First-principles data

Calculations on tetragonal InN$_2$Y(100) surface (space group P4/nmm) (8.6 Å film) with LDA (remark: doubtful: it includes the strain energy of another functional's geometry) yield a surface energy of 2.09 J/m2.
Calculations on anti-rutile NTi$_2$(100) surface (9.9 Å film) with PBE yield a surface energy of 2.76 J/m2.
Calculations on monoclinic Al$_5$Cu(001) surface (space group P2/m) (20.0 Å film) with LDA yield a surface energy of 0.93 J/m2.
With PBEsol, we obtain for w-BN(10-10) surface (space group P6$_3$mc) (4.4 Å film) (remark: doubtful: it includes the strain energy of another functional's geometry) a surface energy of 0.59 J/m2.
Calculations on monoclinic Ge$_3$SiTi$_2$(100) surface (space group C2) (8.7 Å film) with PBEsol (remark: doubtful: it includes the strain energy of another functional's geometry) yield a surface energy of 1.62 J/m2.
Calculations on the (010) surface of α-PbO2-type SnO2 (space group Pbcn) (5.8 Å film) with revPBE+D3(BJ) (remark: doubtful: it includes the strain energy of another functional's geometry) yield a surface energy of 1.66 J/m2.
Calculations on trigonal CdMnTe$_2$(11-20) surface (space group P3m1) (9.0 Å film) with PBEsol (remark: not the ground state) yield a surface energy of 0.29 J/m2.
Calculations on orthorhombic B$_4$Mo(110) surface (space group Immm) (5.1 Å film) with rev-vdW-DF2 (remark: doubtful: it includes the strain energy of another functional's geometry) yield a surface energy of 2.30 J/m2.
With WC, we obtain for orthorhombic MoSi$_6$W$_2$(001) surface (space group C222) (6.6 Å film) (remark: doubtful: it includes the strain energy of another functional's geometry) a surface energy of 2.37 J/m2.
With PET-MAD-S 1.6 (machine-learned potential), we obtain for chalcostibite CuS$_2$Sb(100) surface (space group Pnma) (15.0 Å film) a surface energy of 0.47 J/m2.
With LDA, we obtain for monoclinic O$_4$TiZr(001) surface (space group P2/c) (12.7 Å film) (remark: doubtful: it includes the strain energy of another functional's geometry) a surface energy of 1.28 J/m2.
Calculations on wurtzite CdO(11-20) surface (3.6 Å film) with r2SCAN yield a surface energy of 0.72 J/m2. In the lab, CdO (Fm-3m) shows a mean surface energy of 0.5 J/m² (rough surface enthalpy from heat of dissolution of powder, heat of solution calorimetry).
Calculations on tetragonal PTa(110) surface (space group I4$_1$md) (7.0 Å film) with PET-OMAD-S (machine-learned potential) yield a surface energy of 2.59 J/m2.
With r2SCAN, we obtain for trigonal MnNiSeTe(11-20) surface (space group P3m1) (3.9 Å film) (remark: doubtful: it includes the strain energy of another functional's geometry) a surface energy of 0.22 J/m2.
Calculations on the (100) surface of LiZrSiP (space group P4/nmm) (3.5 Å film) with PBE (remark: doubtful: it includes the strain energy of another functional's geometry) yield a surface energy of 1.47 J/m2.
Calculations on pyrite CoS$_2$(001) surface (5.4 Å film) with PBEsol yield a surface energy of 0.63 J/m2.